First-principles data

| Crystal | Space group | Case | Method | Result |
|---|---|---|---|---|
| Mg₂CrPO₆ | Cmcm | - | PBE+U | formation energy -2.70 eV per atom |
| Sr₂ZrTiO₆ | Fm3̄m | ε = +3% along [111], all other strain components zero | PBEsol | mean distance to the nearest neighbour 2.152 Å; shortest distance from Zr to its first shell of neighbours 2.083 Å; longest distance from Zr to its first shell of neighbours 2.083 Å |